crystal, symmetry, method, remark, net magnetic moment μ [μB per atom]
SrRu2Si, Pmma, DFT (r2SCAN), the magnetic order is undecided, 0.50
Zr2PtSb4, I4/mmm, r2SCAN+rVV10, -, 0.00
PtInS4, P-3m1, r2SCAN+rVV10, -, 0.00
CuZr2O5, Cmmm, DFT (r2SCAN), -, 0.00
Zr2Mn3Ga, P6_3/mmc, DFT (r2SCAN), -, 0.00
SrCu2F6, Fmmm, DFT (r2SCAN), -, 0.00
Ni3Si4O10(O2)2, P-1, r2SCAN+U, -, 0.00
BaMoS3, C2/m, DFT (r2SCAN), -, 0.00